## Nb2S3 (niobium sulfide) (space group Pnnm)
r2SCAN+rVV10 results
remark: the magnetic order is undecided
magnetization M: 0.0 μ_B/atom

## Hf2CO2 (space group P63/mmc)
r2SCAN+rVV10 results
magnetization M: 0.0 μ_B/atom

## W2Be2C3 (tungsten beryllium carbide) (space group R-3m)
DFT-r2SCAN results
magnetization M: 0.0 μ_B/atom

## AuGe2SiAs3 (space group R3m)
r2SCAN+rVV10 results
magnetization M: 0.0 μ_B/atom